When Mg3GaH [#221] is calculated with r²SCAN, the net magnetic moment is 0.00 μB per atom.
We ran r²SCAN on Cs4UO5 [#79] and found that its net magnetic moment is 0.00 μB per atom.
When chalcopyrite CuAlS2 is calculated with GGA-PBEsol, the net magnetic moment is 0.00 μB per atom.
We ran r²SCAN+rVV10 on BiScO2Br2 [#51] and found that its net magnetic moment is 0.00 μB per atom.
We ran r²SCAN on Au2In3 [P-3m1] and found that its net magnetic moment is 0.00 μB per atom.
When LiAlSnF6 [#160] is calculated with r²SCAN, the net magnetic moment is 0.00 μB per atom.
We ran r²SCAN on AgReO4 [I41/a] and found that its net magnetic moment is 0.00 μB per atom.
When RaPH [#129] is calculated with r²SCAN, the net magnetic moment is 0.00 μB per atom.
When SrAl2Ge2 [#164] is calculated with r²SCAN, the net magnetic moment is 0.00 μB per atom.
We ran r²SCAN on VMoB3 [#63] and found that its net magnetic moment is 0.00 μB per atom.
When LiSbS2 [#13] is calculated with r²SCAN, the net magnetic moment is 0.00 μB per atom.
When Ca2SnI6 [R-3] is calculated with r²SCAN+rVV10, the net magnetic moment is 0.00 μB per atom.
We ran r²SCAN on Dy3Rh2PdBi3 [#189] (remark: 4f moments left out) and found that its net magnetic moment is 0.00 μB per atom.
When CsLiHf2S5 [#12] is calculated with r²SCAN+rVV10, the net magnetic moment is 0.00 μB per atom.
When Li3PS4 [#8] is calculated with r²SCAN, the net magnetic moment is 0.00 μB per atom.
We ran r²SCAN on K3Pd7B2 [#166] and found that its net magnetic moment is 0.00 μB per atom.